We ran DFT (PBE) on the (112̄0) facet of InAlN₂ (indium aluminum nitride) in P3m1, No. 156 (10.0 Å thick film) and found that its surface energy is 1.3 J/m².
When a (101)-oriented intermetallic Zr₂Al surface in I4/mcm, No. 140 (4.2 Å thick film) is calculated with DFT-LDA (remark: doubtful: it includes the strain energy of another functional's geometry), the surface energy is 1.9 J/m².
We ran r2SCAN meta-GGA on the (11-20) surface of CsNiCl3 in P63/mmc (14.2 Å film) (remark: doubtful: it includes the strain energy of another functional's geometry) and found that its surface energy is 0.2 J/m².
When a (112̄0)-oriented TiP-type HfAs surface (3.8 Å thick film) is calculated with DFT (PBEsol), the surface energy is 1.2 J/m².
We ran DFT (PBE) on a (001)-oriented intermetallic Cu₅Al surface in P2/m, No. 10 (12.6 Å thick film) and found that its surface energy is 1.4 J/m².
When the (100) surface of TiVO4 in I-4m2 (5.6 Å film) is calculated with MACE-MPA-0 (machine-learned potential), the surface energy is 0.6 J/m².
When a (010)-oriented intermetallic Li₂Ga surface in Cmcm, No. 63 (4.7 Å thick film) is calculated with DFT (PBEsol), the surface energy is 1.1 J/m².
When the (110) surface of B2 RhAl in Pm-3m (4.2 Å film) is calculated with DFT (PBE), the surface energy is 1.9 J/m².
We ran DFT (PBEsol) on a (110)-oriented chalcopyrite CuGaS₂ surface (5.6 Å thick film) and found that its surface energy is 0.5 J/m².
We ran MACE-MPA-0 (machine-learned potential) on the (112̄0) facet of TiS (titanium sulfide) in P6̄m2, No. 187 (6.4 Å thick film) and found that its surface energy is 1.4 J/m².
When a (112̄0)-oriented Ga₂BAs₃ surface in P3m1, No. 156 (3.9 Å thick film) is calculated with DFT (PBEsol) (remark: doubtful: it includes the strain energy of another functional's geometry), the surface energy is 0.5 J/m².
When a (001)-oriented intermetallic Ag₂CuAl₂ surface in Immm, No. 71 (6.8 Å thick film) is calculated with EAM (force field), the surface energy is 1.2 J/m².